Q: What does r2SCAN give for substitutional N on the O site near the Si₃N₄ surface covered with SiO₂ (within a-SiO₂, 1.4 Å beyond interface 2, first shell of 2 Si) (remark: one site in one model; shallow levels aren't counted)?
A: The most stable defect charge state with the Fermi energy at the amorphous Si₃N₄ valence-band edge is 0.00 e and the charge state of lowest formation energy at the conduction band minimum of amorphous Si₃N₄ is -1 e.